{"formula": "iPrOH adsorbed on hydroxylated monoclinic HfO2(001), with 7.6 bridging OH per nm²", "case": "associative (non-dissociative) adsorption at 0.95 nm⁻²", "xc": "r²SCAN+rVV10", "adsorption-induced deformation energy of the surface [eV]": 0.35, "distortion energy of the adsorbate, E_dist,ads [eV]": 0.06, "interaction term of the adsorption energy, with adsorbate and surface in their deformed geometries [eV]": -1.69, "nonlocal correlation contribution to the adsorption energy (dispersion) [eV]": -0.34}
{"formula": "gaseous SeMe(tBu)", "case": "name: (tert-butyl)(methyl)selenium", "xc": "binary-encounter-Bethe (BEB) theory on Hartree-Fock orbitals with an ωB97M-V threshold", "remark": "not checked against measurements", "E(σ_max) for electron-impact ionization [eV]": 70}